Calculated properties

Calculations on MoNi9As2 (P4/mmm) (on the lattice of MoNi9Sb2) with r²SCAN yield a density of states within about 0.4 eV of the Fermi energy of 0.950 states/eV per atom, a spin polarization near the Fermi level of -8.52 % and a largest on-site spin moment of 0.542 μ_B.
With HSE06, we obtain for HfWTi2Si4 (Pmm2, no. 25) (at 9 GPa) a density of states within about 0.2 eV of the Fermi energy of 0.331 states/eV per atom.